{"formula": "Y₂IrCu₃", "sg": "R-3m", "xc": "hybrid DFT (HSE06)", "ΔE_f [eV atom⁻¹]": -0.41}
{"formula": "ZrVF6", "sg": "I4/mmm", "xc": "DFT (r2SCAN)", "ΔE_f [eV atom⁻¹]": -3.69}
{"formula": "Zr₄MoN₅", "sg": "R-3m", "xc": "PET-OMAD-S (machine-learned potential)", "ΔE_f [eV atom⁻¹]": -1.63}
{"formula": "MnFe₃B₄", "sg": "C2/c", "xc": "MACE-MPA-0 (machine-learned potential)", "ΔE_f [eV atom⁻¹]": -0.42}
{"formula": "Pb₇S₅Se₂", "sg": "C2/m", "xc": "MACE-MPA-0 (machine-learned potential)", "ΔE_f [eV atom⁻¹]": -0.55}
{"formula": "Hg6S2SeTe3", "sg": "C2/m", "xc": "TM", "remark": "doubtful: it includes the strain energy of another functional's geometry", "ΔE_f [eV atom⁻¹]": -0.03}
{"formula": "CuPbS₃", "sg": "P2₁/m", "xc": "MS0", "remark": "doubtful: it includes the strain energy of another functional's geometry", "ΔE_f [eV atom⁻¹]": -0.04}
{"formula": "HgBe4SSe4", "sg": "R3m", "xc": "DFT (PBEsol)", "ΔE_f [eV atom⁻¹]": -0.64}
{"formula": "Cd₄ScAlO₇", "sg": "P6₃/mmc", "xc": "DFT (r2SCAN)", "ΔE_f [eV atom⁻¹]": -2.03}
{"formula": "MoIr₂Co", "sg": "Ama2", "xc": "DFT (PBEsol)", "ΔE_f [eV atom⁻¹]": -0.26}
{"formula": "Mo₄C₃", "sg": "R-3m", "xc": "MACE-MPA-0 (machine-learned potential)", "ΔE_f [eV atom⁻¹]": 0.00}
{"formula": "Rh5Zn4Al", "sg": "P4/mmm", "xc": "SCAN+rVV10", "remark": "doubtful: it includes the strain energy of another functional's geometry", "ΔE_f [eV atom⁻¹]": -0.60}